- PdNiSi2 (P21/m): PBE (remark: without LO-TO splitting) highest-frequency Γ mode without LO–TO splitting 380 1/cm
- Ti3Mo4 (C2/m): EAM (force field) (remark: without LO-TO splitting) highest-frequency Γ mode without LO–TO splitting 302 1/cm
- ScInO₃ (R-3): MACE-MPA-0 (machine-learned potential) (remark: without LO-TO splitting) highest-frequency Γ mode without LO–TO splitting 594 1/cm
- PbSnSTe (R3m): MACE-MPA-0 (machine-learned potential) (remark: without LO-TO splitting) highest-frequency Γ mode without LO–TO splitting 158 1/cm
- InGaSSe (R3m): PBE+D3 (remark: without LO-TO splitting) highest-frequency Γ mode without LO–TO splitting 302 1/cm
- LiMgPdHg (F-43m): PBE (remark: without LO-TO splitting) highest-frequency Γ mode without LO–TO splitting 331 1/cm
- Cd₂MnS₃ (Imm2): MACE-MPA-0 (machine-learned potential) (remark: without LO-TO splitting) highest-frequency Γ mode without LO–TO splitting 289 1/cm
- MnCoSeTe (P3m1): MACE-MPA-0 (machine-learned potential) (remark: without LO-TO splitting) highest-frequency Γ mode without LO–TO splitting 174 1/cm
- CuAlI₄ (C2/m): PET-OMAD-S+D3(BJ) (machine-learned potential) (remark: without LO-TO splitting) highest-frequency Γ mode without LO–TO splitting 296 1/cm
- Ni₂GeSi (Pmm2): MACE-MPA-0 (machine-learned potential) (remark: without LO-TO splitting) highest-frequency Γ mode without LO–TO splitting 323 1/cm
- Zr2NiZnAl2 (C2/m): PET-OMat-S (machine-learned potential) (remark: without LO-TO splitting) highest-frequency Γ mode without LO–TO splitting 363 1/cm
- KLaTi₂O₆ (I-42m): PBEsol (remark: without LO-TO splitting) highest-frequency Γ mode without LO–TO splitting 806 1/cm
- InGaSe₂ (P-3m1): PET-OMat-S+D3(BJ) (machine-learned potential) (remark: without LO-TO splitting) highest-frequency Γ mode without LO–TO splitting 260 1/cm
- TiCoNi₂Al₂ (Amm2): SevenNet-l3i5 (machine-learned potential) (remark: doubtful: it relaxed to a cell whose proportions differ from the given one's by over 8%; without LO-TO splitting) highest-frequency Γ mode without LO–TO splitting 336 1/cm
- Ga₄AlN₃P₂ (R3m): PBEsol (remark: without LO-TO splitting) highest-frequency Γ mode without LO–TO splitting 706 1/cm
- Bi₄SSe₅ (C2/m): LDA (remark: without LO-TO splitting) highest-frequency Γ mode without LO–TO splitting 196 1/cm
- Mn2CoAu (P4/mmm): PBEsol (remark: not the ground state; without LO-TO splitting) highest-frequency Γ mode without LO–TO splitting 278 1/cm
- InGa₃AlP₅ (R3m): PBEsol (remark: without LO-TO splitting) highest-frequency Γ mode without LO–TO splitting 444 1/cm
- PdNiAu₂ (P4/mmm): PBE (remark: without LO-TO splitting) highest-frequency Γ mode without LO–TO splitting 205 1/cm
- PtPdSi₂ (Pmc2₁): LDA (remark: without LO-TO splitting) highest-frequency Γ mode without LO–TO splitting 401 1/cm
- Pt₂GeSi (Pmn2₁): PET-OMat-S (machine-learned potential) (remark: without LO-TO splitting) highest-frequency Γ mode without LO–TO splitting 384 1/cm
- PbCdSSe (R3m): SevenNet-0 (machine-learned potential) (remark: without LO-TO splitting) highest-frequency Γ mode without LO–TO splitting 197 1/cm
- Fe₂CoPd (P4/mmm): PBEsol (remark: without LO-TO splitting) highest-frequency Γ mode without LO–TO splitting 264 1/cm
- WAsBr (P63mc): PET-MAD-S 1.6+D3(BJ) (machine-learned potential) (remark: without LO-TO splitting) highest-frequency Γ mode without LO–TO splitting 289 1/cm